| Formula | Case | Method | Remark | Result |
|---|---|---|---|---|
| EtSH adsorbed on bare α-quartz SiO2(0001), closed by siloxane bridges | non-dissociative adsorption, θ = 0.70 nm⁻² | rev-vdW-DF2//r2SCAN+rVV10 | not checked against measurements | E_slab+ads − E_slab − E_ads,free -0.28 eV |
| Ta(NtBu)(NEt2)3 adsorbed on hydroxylated monoclinic HfO2(-111), with 2.3 terminal OH, 2.3 bridging OH and 2.3 H2O per nm² | coverage 0.57 per nm², intact | HSE06-D3//r2SCAN+rVV10 | not checked against measurements | E_slab+ads − E_slab − E_ads,free -1.55 eV |
| F adatom on Ru(0001) precovered with 23.6 B atoms per nm² | supercell area of 1.02 nm² | optB88-vdW//rev-vdW-DF2 | the same calculation in rev-vdW-DF2 missed its lab check on clean surfaces; the surface itself rearranges; the layer rearranges into a lower form than its reference; the search may have missed a lower arrangement of the layer | chemisorption or physisorption energy (negative if bound) -5.13 eV; ΔΔE_ads vs. clean surface (positive = weaker binding) -0.87 eV |
| adsorbed BCl3 on Si(111):CH3 with every surface Si site bearing one CH3 | non-dissociative adsorption, θ = 0.87 nm⁻² | r2SCAN+rVV10 | not checked against measurements | E_slab+ads − E_slab − E_ads,free -0.30 eV |
| SiH4 on Si-precovered Mo(110) (10.7 Si/nm²) | supercell area of 1.12 nm² | optB88-vdW//rev-vdW-DF2 | the same calculation in rev-vdW-DF2 missed its lab check on clean surfaces | chemisorption or physisorption energy (negative if bound) -0.30 eV |
| SiH3 on am-Al2O3 with a surface OH concentration of 7.2×10¹⁴ cm⁻² | non-dissociative adsorption, θ = 0.90 nm⁻² | HSE06-D3//r2SCAN+rVV10 | not checked against measurements; one small patch, and a learned potential made the glass; the surface is metastable, as it has a lower form | E_slab+ads − E_slab − E_ads,free -0.37 eV |